Calculated properties

Task: estimate the DD-PBE0 on r2SCAN+rVV10 geometries result for NaCl-type CaO with 2 Mg substituted for Ca per 16 formula units (one quasi-random cell, stress-free, space group Fmmm) (remark: not checked against measurements).
Answer: theoretical band gap 6.4 eV

Q: What does HSE06 on r2SCAN+rVV10 geometries give for Ca-doped tetragonal (P42/nmc) Hf0.5Zr0.5O2 with Ca on 6.25% of cation sites and compensating vacancies on 3.12% of O sites (in-plane lattice fixed to the polar phase's (111) plane at 0% biaxial strain, most stable orientation of this phase, one Hf15Zr15Ca2O62 special quasirandom structure) (remark: not checked against measurements; the tetragonal cell is distorted, and is tetragonal only on average)?
A: The theoretical band gap (counting any defect levels) is 5.6 eV.

Task: estimate the HSE06 on r2SCAN+rVV10 geometries result for polar orthorhombic Hf0.5Zr0.5O2 (space group 29) with cation-site La at 12.5% and compensating O vacancies on 3.12% of the O sublattice (Hf14Zr14La4O62 SQS (one configuration), (001) film strained biaxially by +2%, collective polarization reversal, anions crossing the cation planes, Pbcm-mediated) (remark: the polar phase is strongly distorted; includes an atom's hop to another site).
Answer: theoretical band gap (at the transition state) 4.6 eV

Q: What does HSE06 on r2SCAN+rVV10 geometries give for a MoS2 stack of 6 layers with layer stacking AbA BcB CaC AbA CaC BcB, sites lettered from the bottom (stacking sequence read from the bottom up, capital letters denote anions) (remark: not checked against measurements)?
A: The theoretical band gap is 1.4 eV.

Task: estimate the PBEsol result for polar orthorhombic HfO2 (space group 29) with cation-site Sc at 6.25% and compensating O vacancies on 1.56% of the O sublattice (in-plane lattice fixed to the polar phase's (111) plane at 0% biaxial strain, most stable orientation of this phase, one Hf30Sc2O63 special quasirandom structure) (remark: not checked against measurements).
Answer: theoretical band gap (counting any defect levels) 3.5 eV

Q: What does HSE06 on r2SCAN+rVV10 geometries give for a CuInP2S6-type monolayer of AgAlP2S6 (relaxed from a polar start, dipole pointing up) (remark: not checked against measurements; it has no polar well)?
A: The theoretical band gap is 3.2 eV.

Q: What does HSE06 on r2SCAN+rVV10 geometries give for antimony-doped AlN, rocksalt phase, doping level 8.33% of cation sites (stress-free, Al44Sb4N48 SQS supercell, one configuration) (remark: this method missed its lab check)?
A: The theoretical band gap (counting any defect levels) is 2.5 eV.

Task: estimate the DD-PBE0 on r2SCAN+rVV10 geometries result for perovskite CaTiO3 with 1 W for Ti and 1 Ca vacancy in 8 formula units (lowest arrangement found, stress-free, space group P1) (remark: not checked against measurements).
Answer: theoretical band gap 3.5 eV